First-principles data

Calculations on NbAu7 (space group Fm-3m) with PET-OMat-S (machine-learned potential) yield a cell volume per atom of 18.0 Å³/atom.
Calculations on CdPb₄S₅ (space group I4/mmm) with DFT (PBEsol) (remark: without LO-TO splitting) yield an ω_max(Γ) of 278 1/cm.